Crystal; Space group; Case; Functional; Result
HfSTe; P2/m, No. 10; isolated sheet, layer count 4; HSE06+D3(BJ); computed bandgap 0.0 eV
bcc Fe; Im-3m; Ta substituting for Fe, 1 in 32; r2SCAN; "a 2.872 Å; average nearest-neighbor distance at the 8-coordinate dopant site 2.549 Å; volumetric strain based on volume per atom 0.947 %"
ordered Ge₀.₃₇₅Si₀.₆₂₅; I4̄2m, No. 121; -; r2SCAN; ΔH_f 0.0 eV per atom
In₂Au₃CuIr₂Sc₈; Pm, No. 6; -; PBEsol; ΔH_f -0.7 eV per atom
calcium hydride iodide; -; Sr_Ca defect in a sheet, 12.5% Sr-doped; HSE06; ionization energy 7.2 eV
Zn₃Zr(0001) surface; P6₃/mmc, No. 194; 6.5 Å thin film; r2SCAN; "mean distance to the closest neighbouring atom 2.703 Å; slab thickness between the outermost nuclei 4.431 Å; shortest interatomic distance d_min 2.670 Å"
GaAlRh₂Ir₂Ca₄; C2, No. 5; -; PBEsol; bulk modulus B 93 GPa
VTa₂C₂; -; film with its surfaces parallel to the (112̄0) planes, thickness ≈ 9 Å, indices referred to the ordered cell, Hf substituted for the outermost Ta; PBEsol; electronic density of states near the Fermi level (within about 0.2 eV) 0.437 states/eV per atom